DFT results

compound  space group  system  functional  result
monoclinic TiAlTlGeO6  C2, monoclinic  -  r2SCAN  crystallographic density Dx 3.59 g/cm^3; formation energy with respect to competing phases 67 meV/atom; E_coh 5.57 eV/atom
orthorhombic Zr4CAs  Cmc21, orthorhombic  -  r2SCAN  shear elastic modulus 58 GPa; Young modulus 150 GPa
RaTiO3  Pm-3m  (310) surface  r²SCAN+rVV10  surface energy γ 1.05 J m-2
orthorhombic ZnMg3O4  Pmn21, orthorhombic  -  r2SCAN  formation energy -2.56 eV/atom
trigonal Zr2O  P-3m1, trigonal  (01-12)-oriented surface  r2SCAN  surface energy γ 1.69 J m-2
monoclinic Cr8Sr5RbP8  Cm, monoclinic  -  r²SCAN+rVV10  net spin moment 0.00 μB/atom
Na7BiS2  I41md  (100) surface  r²SCAN+rVV10  surface energy γ 0.54 J m-2
rhombohedral TaLiTeO6  R3, rhombohedral  -  r2SCAN  net spin moment 0.00 μB/atom
triclinic LiSc8N4H7F20  P1, triclinic  -  r2SCAN  formation energy -3.09 eV/atom
monoclinic AlAsSe3  C2/m, monoclinic  -  an optimally tuned hybrid with spin-orbit coupling  computed energy gap 2.90 eV
Li2Cu2SiTe3Se  Pnma  -  r2SCAN  formation energy -0.51 eV/atom
Cs3ScBr6  R-3c  -  r²SCAN+rVV10  atomic volume 41.3 Å^3/atom